First-principles data

Q: What does r2SCAN meta-GGA give for Ra5HO4 (space group C2/m)?
A: The E_f is -2.04 eV per atom.